Crystal  Symmetry  Functional  net magnetization [μB per atom]
PSCl2F  Pnma  r2SCAN+rVV10  0.0
CaLaNiFeO6  Pc, monoclinic  r2SCAN  0.5
In3GaP4  P-43m  r2SCAN  0.0
perovskite-type rubidium niobate  Amm2, orthorhombic  r2SCAN  0.0